Calculated properties

Within BEEF-vdW, the point defect Sc$_\text{La}^{0}$ in lanthanum scandium oxide (P$\bar{6}$m2, No. 187) (45-atom cell, μ$_{i}$ = μ$_{i}$(pure element)) (remark: doubtful: it includes the strain energy of another functional's geometry) is found to have a formation energy of -0.46 eV. Within DFT (PBEsol), the point defect V$_\text{H}^{0}$ in H$_{6}$Cu$_{3}$ZnO$_{6}$Cl$_{2}$ (P$\bar{3}$m1, No. 164) (36-atom cell, μ$_{i}$ = μ$_{i}$(pure element)) is found to have a formation energy of 1.87 eV. A neutral phosphorus vacancy defect (site 4 of 6) in In4GaAlP6 (P3m1) (48-atom cell, μi = μi(pure element)) was studied in PET-OMat-S (machine-learned potential) (remark: doubtful), where its formation energy equals 3.05 eV. The point defect V$_\text{Pt}^{0}$ (5-fold site) in Pt$_{3}$RuLa$_{2}$As$_{4}$ (P$\bar{4}$m2, No. 115) (30-atom cell, μ$_{i}$ = μ$_{i}$(pure element)) was studied in vdW-DF-cx (remark: doubtful: it includes the strain energy of another functional's geometry), where its formation energy equals 1.13 eV. A neutral H interstitial in CaAg2IrF8 (P2/m) (36-atom cell, from the pure elements) was studied in HSE06 hybrid DFT (remark: doubtful: it includes the strain energy of another functional's geometry), where its formation energy equals 1.41 eV. The point defect H$_\text{i}^{0}$ in BaSbAsO$_{6}$ (P312, No. 149) (27-atom cell, μ$_{i}$ = μ$_{i}$(pure element)) was studied in HSE06 hybrid DFT (remark: doubtful: it includes the strain energy of another functional's geometry), where its formation energy equals 1.16 eV. The point defect H$_\text{i}^{0}$ in MnCa$_{2}$SbO$_{6}$ (C2/m, No. 12) (40-atom cell, μ$_{i}$ = μ$_{i}$(pure element)) was studied in r2SCAN+rVV10 (remark: not the ground state), where its formation energy equals 3.42 eV. Within r2SCAN meta-GGA, the point defect Ti$_\text{W}^{0}$ (next to 12 Ti and 2 W) in WTi (Pmmn, No. 59) (32-site supercell, μ_Ti at the Ti-rich limit) is found to have a formation energy of 0.37 eV. The point defect Ga$_\text{As}^{0}$ (site 3 of 5) in Ga$_{7}$As$_{5}$Sb$_{2}$ (P1, No. 1) (28-atom cell, μ$_{i}$ = μ$_{i}$(pure element)) was studied in PET-OMat-S (machine-learned potential), where its formation energy equals 1.51 eV. Within r2SCAN meta-GGA, the point defect V$_\text{Se}^{0}$ in Ga$_{3}$Se$_{4}$ (P$\bar{4}$3m, No. 215) (28-site supercell, μ_Se at the Se-rich limit) (remark: doubtful: it includes the strain energy of another functional's geometry) is found to have a formation energy of -0.97 eV. Within DFT (PBEsol), the point defect In$_\text{Mg}^{0}$ (9-fold site) in In$_{2}$Mg$_{5}$Sr (Immm, No. 71) (24-atom cell, μ$_{i}$ = μ$_{i}$(pure element)) (remark: doubtful: it relaxed to a cell whose proportions differ from the given one's by over 8%) is found to have a formation energy of -0.15 eV. Within r2SCAN meta-GGA, the point defect V$_\text{Y}^{0}$ (site 2 of 2) in SnAu$_{2}$Y$_{2}$ (P4$_{2}$/mnm, No. 136) (40-atom cell, μ$_{i}$ = μ$_{i}$(pure element)) (remark: doubtful: a label or description may not fit the structure that was computed) is found to have a formation energy of 3.10 eV.